When monoclinic lanthanum monosilicate [#15] (+1.5% biaxial strain parallel to (001)) is calculated with AM05, the electron band mass is 0.82 m_0.
We ran r2SCAN on orthorhombic ordered Ta0.5Nb0.5Mo [#47] and found that its a-axis lattice constant is 3.216 angstrom, its cell parameter along the b axis is 4.470 angstrom, its c lattice constant is 4.640 angstrom, its mass density is 11.60 g/cm3, its average nearest-neighbor distance ⟨dNN⟩ is 2.753 angstrom and its smallest first-neighbour distance of niobium is 2.753 angstrom.
We ran rVV10 on triclinic HfGeSn2Se8 [#2] and found that its cell volume per atom is 26 Å^3/atom.
We ran PBEsol on trigonal SnNb2Pb3O9 [#164] and found that its ΔEf is -1.8 eV per atom.